{"formula": "GaN", "case": "Ag(Ga) center, charge 0, spin 1, about Cs symmetry, nucleus: N with 3 Ga at 1.89 to 1.92 Å and 1 Ag at 2.13 Å, 3.49 Å from the atom with the most spin, mean of 2 alike", "xc": "DD-PBE0 on HSE06 geometries", "isotropic ¹⁴N hyperfine coupling a [MHz]": 4.34, "axial ¹⁴N hyperfine coupling b (A∥ = a + 2b) [MHz]": 3.86, "quadrupole coupling eQVzz/h of ¹⁴N [MHz]": -0.82, "net spin on the atom (in its Voronoi cell) [electrons]": 0.181}
{"formula": "AlN", "case": "Ge(Al)-V(Al) associate, charge -1, spin 1/2, about Cs symmetry, nucleus: N with 4 Al at 1.89 to 1.91 Å, 2.87 Å from the atom with the most spin", "xc": "PBEsol on HSE06 geometries", "isotropic ¹⁴N hyperfine coupling a [MHz]": 3.14, "axial ¹⁴N hyperfine coupling b (A∥ = a + 2b) [MHz]": 2.11, "quadrupole coupling eQVzz/h of ¹⁴N [MHz]": 0.11, "net spin on the atom (in its Voronoi cell) [electrons]": 0.039}
{"formula": "hexagonal BN", "case": "C(N)-O(N) associate, at the measured lattice, charge +1, spin 1/2, about Cs symmetry, nucleus: N with 3 B at 1.40 to 1.48 Å, 2.53 Å from the atom with the most spin", "xc": "r²SCAN on HSE06 geometries", "remark": "in a test radical the isotropic part was over 25% off the all-electron value", "isotropic ¹⁴N hyperfine coupling a [MHz]": 2.87, "axial ¹⁴N hyperfine coupling b (A∥ = a + 2b) [MHz]": 2.69}